Simulation summary

[r²SCAN] tetragonal intermetallic Ti7Al6 [#139]: maximum local magnetic moment = 0.69 μ_B, saturation magnetic polarisation J_s = 0.00 T, abs(P(E_F)) = 0.00 %, energy of the lowest non-ferromagnetic order relative to the ferromagnetic state = -34 meV per magnetic atom